Crystal; Symmetry; System; Functional; Remark; Ionisation energy [eV]
Mg2Cd2Te3Se (100); C2; top layer Mg (out of MgCd), then TeSe, MgCd and 2 Te, from the bulk band edges; r2SCAN+rVV10; -; 6.9
NiP2O6 (11-1); C2/c; top layer O (out of PO), then P, O, O (out of NiO), O and 2 O, from the bulk band edges; DFT-HSE06; -; 10.3
AgZnF3 (210); Pm-3m; top layer ZnF2, then AgF, from the bulk band edges; DFT-r2SCAN; -; 6.9
Sc2(HPO3)3 (10-11); P63/m; top layer H, then O and ScPO2, from the bulk band edges; DFT-HSE06; -; 8.5
Ba3SrTa2O9 (01-11); P-3m1; top layer a half-occupied layer of BaO, then Ba, from the bulk band edges; DFT-r2SCAN; -; 3.9
TiO(SO4); Pnma; (101) surface, ending in O over 2 O and S, from the bulk band edges; DFT-HSE06; -; 9.9
In3GaO6; R-3; (21-34) surface, ending in InO over InO2, from the bulk band edges; DFT-HSE06; -; 7.2
half-Heusler ScNiSb (100); -; top layer Ni, then ScSb, from the bulk band edges; DFT-HSE06; -; 3.7
Ni(VO)2(PO4)2 (010); P21/c; top layer a half-occupied layer of O, then V, from the bulk band edges; r2SCAN+U; -; 6.2
rhodochrosite (MnCO3); R-3c; (01-12)-oriented surface, top layer a half-occupied layer of CO, then O, from the bulk band edges; DFT-HSE06; -; 7.8
Mg4CdS5 (10-10); P3m1; top layer Mg5S5, then Mg3Cd2S5, from the bulk band edges; DFT-r2SCAN; -; 6.3
La2Zr2O7; Fd-3m; (211) surface, ending in half a plane of LaZr over 2 O, from the bulk band edges; DFT-r2SCAN; -; 5.7
YZr4O9 (001); P1; top layer O, then Zr and O, from the bulk band edges; DFT-HSE06; -; 2.8
YScS3 (001); Pnma; top layer 2 S, then S, from the bulk band edges; DFT-HSE06; -; 6.6
Dy2O2(CN2); P-3m1; (10-10)-oriented surface, top layer a half-occupied layer of CN2, then DyO, from the bulk band edges; DFT-HSE06; 4f levels left out; 6.5
In7AlP8 (110); F-43m; top layer In3AlP4, then P, from the bulk band edges; DFT-HSE06; -; 5.7